First-principles data

Crystal & Method & E$_v$(ZnCr$_2$O$_4$) - E$_v$(TiPtGe) [eV] & E$_c$(ZnCr$_2$O$_4$) - E$_c$(TiPtGe) [eV] \\
\hline
cubic ZnCr$_2$O$_4$(100)/cubic TiPtGe(100) interface & r2SCAN+rVV10 with HSE06 band edges & -1.98 & 0.77 \\